{"formula": "Ba2TlSbO6", "sg": "Fm-3m", "case": "-1.5% (001) biaxial strain", "xc": "PET-MAD-S 1.6 (machine-learned potential)", "atomic volume [A^3/atom]": 14.7}